DFT results

SevenNet-l3i5 (machine-learned potential) predicts that UKCsBr<sub>6</sub> [F-43m] (biaxially strained by +0.5% in the (111) plane) has an E<sub>strained</sub> − E<sub>unstrained</sub> of 0.096 meV per atom and an average of the two in-plane principal stresses (tension taken as positive) of 0.081 GPa.
DFT (r2SCAN) gives CoTaSi [R-3m] (remark: doubtful: the gap is so narrow that the bands may be inverted) a m<sub>e</sub>* of 2.48 m₀.
DFT-PBEsol predicts that Ga<sub>2</sub>InNAsP [Pm] has a R(589 nm) of 32.67 %, an index of refraction n for 589 nm light of 3.597, a 589 nm extinction coefficient of 0.488, an index of refraction n for 193 nm light of 1.583 and a 193 nm extinction coefficient of 2.468.
PET-OMat-S (machine-learned potential) gives CsLiTeSe [P3m1] a formation energy per atom of -0.76 eV atom⁻¹.
AM05 predicts that MgPbS<sub>2</sub> [P3m1] (at 2 gigapascals) has an atomic volume of 27.5 Å³ per atom.
DFT (r2SCAN) gives PdVSi [Pnma] (remark: doubtful) a formation energy per atom of -0.54 eV atom⁻¹.
DFT (r2SCAN) gives Cd<sub>3</sub>Mg<sub>3</sub>S<sub>4</sub>Se<sub>2</sub> [P3m1] an atomic volume of 25.2 Å³ per atom.
DFT-PBEsol predicts that TiHf<sub>2</sub>SiO<sub>8</sub> [Cmm2] (biaxially strained by -1% in the (001) plane) has an atomic volume of 10.5 Å³ per atom.
MACE-MPA-0 (machine-learned potential) predicts that CuMg<sub>4</sub>Se<sub>5</sub> [Immm] has a shear modulus (VRH average) of 17.62 GPa, a VRH Young's modulus of 48.29 GPa, a Hill-averaged Poisson ratio of 0.370, a speed of sound (longitudinal, polycrystalline) of 4.337 km s⁻¹, an isotropic aggregate V<sub>S</sub> of 1.968 km s⁻¹ and an elastic Debye temperature θ<sub>D</sub> of 242.2 K.
LAK gives Al<sub>4</sub>CoRh<sub>2</sub>Ru [R-3m] a calculated bandgap of 0.00 eV.
hybrid DFT (HSE06) predicts that VW<sub>5</sub>N<sub>6</sub> [P3m1] has a calculated bandgap of 0.00 eV.
r2SCAN+SOC gives Ni2CoAl3 [P3m1] a calculated bandgap of 0.00 eV.